With transition-state theory on rev-vdW-DF2//r2SCAN+rVV10, we obtain for dicarbonyl(cyclopentadienyl)(ethyl)ruthenium adsorbed on a full inhibitor layer of (dimethylamino)trimethylsilane (bound by SiMe3(NMe2) + H* → SiC3H9* + C2H7N; 0.7 per nm²) on methylated amorphous SiO2 (a model of SiOCH), with 2.8 Si-CH3 and 1.4 OH per nm² (1.45 nm² cell) (remark: not checked against measurements; one patch of a glass that a learned potential made; the slab may have a lower form; with estimated vibrations) a lg(k_des/s⁻¹), molecular desorption, T = 150 °C of 12.5.
Calculations on tricarbonyl(2,3-dimethylbutadiene)ruthenium adsorbed on a full inhibitor layer of acetic acid (bound by AcOH → C2H3O2* + ½ H2; 7.6 per nm²), less one molecule per cell, on pristine Ru(0001) (1.57 nm² supercell) with transition-state theory on optB88-vdW//r2SCAN+rVV10 (remark: not checked against measurements; with estimated vibrations) yield a lg(k_des/s⁻¹), molecular desorption, T = 150 °C of 12.1.
Calculations on tetrakis(dimethylamido)hafnium adsorbed on a full inhibitor layer of pivalic acid (bound by tBuCOOH + NH2* → C5H9O2* + NH3; 3.4 per nm²) on amorphous Si3N4 with 4.3 NH2 and 4.3 NH per nm² (1.16 nm² cell) with transition-state theory on r2SCAN+rVV10 (remark: not checked against measurements; one patch of a glass that a learned potential made; the slab has a lower form; with estimated vibrations) yield a lg(k_des/s⁻¹), molecular desorption, T = 150 °C of 12.6.
Calculations on RuO4 adsorbed on a full inhibitor layer of CF3COOH (bound by CF3COOH → C2O2F3* + ½ H2; 6.1 per nm²) on pristine Cu(111) (1.48 nm² supercell) with transition-state theory on optB88-vdW//r2SCAN+rVV10 (remark: not checked against measurements; it binds more strongly between the inhibitors; rates may be too high at low temperature; with estimated vibrations) yield a lg(k_des/s⁻¹), molecular desorption, T = 150 °C of 12.7.
With transition-state theory on optB88-vdW//r2SCAN+rVV10, we obtain for Mo(CO)6 adsorbed on a full inhibitor layer of bis(dimethylamino)dimethylsilane (bound by SiMe2(NMe2)2 → SiC6H17N2* + ½ H2; 2.0 per nm²), less one molecule per cell, on pristine Mo(110) (1.54 nm² supercell) (remark: not checked against measurements; with estimated vibrations) a lg(k_des/s⁻¹), molecular desorption, T = 150 °C of 10.3 and a lg(k_des/s⁻¹), molecular desorption, T = 250 °C of 12.3.
Calculations on MoCl5 adsorbed on a full inhibitor layer of dichlorodimethylsilane (bound by SiMe2Cl2 + H* → SiC2H6Cl* + HCl; 3.6 per nm²) on a-Al2O3 slab with 7.2 surface OH per nm² (1.11 nm² supercell) with transition-state theory on HSE06-D3(BJ)//r2SCAN+rVV10 (remark: not checked against measurements; one patch of a glass that a learned potential made; the slab has a lower form; with estimated vibrations) yield a lg(k_des/s⁻¹), molecular desorption, T = 250 °C of 11.8 and a lg(k_des/s⁻¹), molecular desorption, T = 400 °C of 12.9.
With transition-state theory on rev-vdW-DF2//r2SCAN+rVV10, we obtain for tetrakis(dimethylamido)hafnium adsorbed on a full inhibitor layer of butyl(dimethylamino)dimethylsilane (bound by SiMe2(nBu)(NMe2) → SiC8H20N* + ½ H2; 2.0 per nm²), less one molecule per cell, on pristine W(110) (1.48 nm² supercell) (remark: not checked against measurements; with estimated vibrations) a lg(k_des/s⁻¹), molecular desorption, T = 150 °C of 11.8.